We ran r2SCAN on AcNiSi3 (I4mm) and found that its states at the Fermi level per eV per atom of its element (Ac 6d) is 0.14, its states at the Fermi level per eV per atom of its element (Ac 5f) is 0.086, its states at the Fermi level per eV per atom of its element (Ni 3d) is 0.19 and its states at the Fermi level per eV per atom of its element (Si 3p) is 0.16.